First-principles data

| formula | space group | system | functional | result |
|---|---|---|---|---|
| In5PSb4 | R3m, rhombohedral | biaxially strained by +1.5% in the (0001) plane | PBEsol | atomic volume 33.4 Å3/atom |
| moncheite (platinum ditelluride) | - | uniaxial strain ∥ [11-20]: +0.5% | HSE06 | lowest optical-branch frequency at the BZ center (negative for an imaginary mode) 114.7 1/cm |
| MoCo2 | Cmcm, orthorhombic | - | r²SCAN | atomic volume 11.8 Å3/atom |
| MgPb3Sn2Se6 | P3m1, trigonal | shear strain of +5.4% between the [11-20] and [1-100] directions | N12 | elastic strain energy 5.442 meV atom⁻¹; shear stress τ 1.160 GPa |